DFT results

| crystal | space group | functional | result |
|---|---|---|---|
| Cu6Al | R-3 | EAM (force field) | volume 13.0 Å³ per atom |
| Sn3SiS4Se4 | P2/m | evGW0@r2SCAN | calculated electronic band gap 1.62 eV |